Calculated properties

With HSE06, we obtain for an Au interstitial defect in monoclinic HfO2 (net spin 0 μB at charge +3 and 1 μB at charge +2) (remark: one charge is never the lowest (negative U); such values missed their lab check) a Franck–Condon energy EFC in final charge state +3, from the ground-state geometry of initial charge state +2 of 1.30 eV, a Huang–Rhys S of the final charge state +3 after a vertical transition at the geometry of charge state +2 of 25, a ħω_eff, charge state q = +3, along the +3/+2 configuration coordinate of 46 meV, a Franck–Condon energy EFC in final charge state +2, from the ground-state geometry of initial charge state +3 of 1.42 eV, a Huang–Rhys S of the final charge state +2 after a vertical transition at the geometry of charge state +3 of 30 and a ħω_eff, charge state q = +2, along the +3/+2 configuration coordinate of 42 meV.